- Ti8Co3Cu (C222): PBEsol computed bandgap 0.00 eV
- Sc3TiN2 (P6_3/mmc), under an applied pressure of 6 GPa: r2SCAN reflectivity R(λ = 589 nm) 39.89 %, RI at 589 nm 2.399, imaginary part of the refractive index at 589 nm 2.100, RI at 193 nm 1.953, imaginary part of the refractive index at 193 nm 1.517